Crystal  System  Method  Remark  Reaction energy per added molecule (on going from 3.49 to 5.23 per nm², negative if favourable) [eV]
clean rutile TiO₂(110)  ordered monolayer of the phosphonic acid C11H23O3P (R-PO(OH)2 → RPO3H* + H*, R = undec-10-enyl, H* on a surface anion)  BEEF-vdW on rev-vdW-DF2 geometries  not checked against measurements; sensitive to the slab's thickness; a small difference, which magnifies errors; at one density or more, not every molecule is bonded to the surface; at one density or more, protons moved, so the layer isn't quite the equation's product  -0.8